{"formula": "rutile MgF2", "sg": "P42/mnm", "case": "Ge_Mg defect", "xc": "HSE", "minimum Ge–F interatomic distance in charge state +2 [Å]": 1.80, "off-center displacement of Ge (charge state +2) [Å]": 0.00, "minimum Ge–F interatomic distance in charge state -1 [Å]": 2.17, "off-center displacement of Ge (charge state -1) [Å]": 0.02}
{"formula": "CaF2", "sg": "Fm-3m", "case": "Ge_Ca defect", "xc": "DD-RSH-CAM", "minimum Ge–F interatomic distance in charge state +2 [Å]": 1.75, "off-center displacement of Ge (charge state +2) [Å]": 0.47, "minimum Ge–F interatomic distance in charge state -1 [Å]": 2.19, "off-center displacement of Ge (charge state -1) [Å]": 0.83, "minimum Ge–F interatomic distance in charge state -3 [Å]": 2.30, "off-center displacement of Ge (charge state -3) [Å]": 1.04}
{"formula": "orthorhombic YF3", "sg": "Pnma", "case": "Ge_Y defect", "xc": "r²SCAN", "minimum Ge–F interatomic distance in charge state +1 [Å]": 1.80, "off-center displacement of Ge (charge state +1) [Å]": 0.44, "minimum Ge–F interatomic distance in charge state -3 [Å]": 2.22, "off-center displacement of Ge (charge state -3) [Å]": 0.75}